Calculated properties

r²SCAN+rVV10 run on bare (110) face of In₀.₅Ga₀.₅As, F atom (bonded to In of the surface) of reacted SF6 (split into F3S (with no bond to the surface), F (on In), F (on As) and F (on Ga)), adsorbed at a surface density of 0.69 × 10¹⁴ per cm² (remark: the alloy is an ordered stand-in; other products may be lower) finished: adsorbate–substrate bond distance d(F–In) = 2.15 Å, height relative to the topmost heavy atom of the surface before adsorption = 1.2 Å